DFT results

BeAg2SiS4 [I-42m] was studied in PBEsol, where its atomic volume equals 18.6 Å³/atom.